DFT results

NbTaAl2 (#65) / SevenNet-0 (machine-learned potential) / formation energy from the elements: -0.33 eV atom⁻¹
Ca2RhNiZn (#44), at 3 GPa / r2SCAN+rVV10 / mean atomic volume: 18.5 Å3/atom
HfSeS (#156), 1 + 1 superlattice / CAM-B3LYP / computed bandgap energy: 4.03 eV
Ir4SO3Cl4 (#156) / rVV10 / single-crystal elastic constant C33: 40.20 GPa / single-crystal elastic constant C44: 15.78 GPa / highest Gamma-point phonon wavenumber of the calculated cell: 465.8 cm^-1 / polycrystalline Poisson's ratio ν (Hill average): 0.299
Mg2LaTaO6 (#14) / MACE-MPA-0+D3(BJ) (machine-learned potential) / formation energy from the elements: -3.11 eV atom⁻¹
Al4S2TeSe3 (#1) / PBEsol / bulk elastic modulus: 29 GPa
KH2SI (#51) / PET-OMat-S (machine-learned potential) (remark: without LO-TO splitting) / maximum zone-center phonon frequency (no LO-TO splitting): 2461 cm^-1
CsRbS2 (#44) / HSE06 / computed Eg^dir: 3.003 eV
CaCdAl8O14 (#5) / PBEsol / arithmetic mean of the Voigt and Reuss shear moduli: 43.74 GPa / Hill-averaged Young's modulus: 117.7 GPa / highest Gamma-point phonon wavenumber of the calculated cell: 907.2 cm^-1 / enthalpy of mixing ΔH_mix from the C2/c end members CaAl4O7 and CdAl4O7: 1.786 meV atom⁻¹ / polycrystalline Poisson's ratio ν (Hill average): 0.346 / vL (polycrystal): 7.462 km/s
LiSrP (#187), +1.2% biaxial strain in the (11-20) plane / SG4 / computed bandgap energy: 0.62 eV
La2Y2O4TeSe (#38), +1% biaxial strain in the (001) plane / PBEsol / strain energy per atom: 2.253 meV atom⁻¹ / mean in-plane normal stress in the tension-positive convention: 1.835 GPa
MgCd2O3 (#164), +1.5% biaxial strain in the (0001) plane / N12 / mean atomic volume: 11.9 Å3/atom
In2AlGaS2TeSe (Pm) / PBEsol / vL (polycrystal): 3.241 km/s / isotropic aggregate VS: 1.963 km/s / Debye characteristic temperature from elastic data: 222.5 K
Sc3NiCu2 (#65) / HSE06 (remark: without LO-TO splitting) / maximum zone-center phonon frequency (no LO-TO splitting): 243 cm^-1
ScPdGe (#189) / PBEsol / phonon-limited in-plane resistivity ρab at 300 K: 64.39 μΩ-cm / e-ph resistivity at 300 K (I ∥ c): 29.84 μΩ-cm / total EPC strength λ: 0.560 / electron mean free path at 300 K: 3.423 nm
Zr4N3 (I4/mmm) / r2SCAN / ρ(300 K): 45.8 μΩ-cm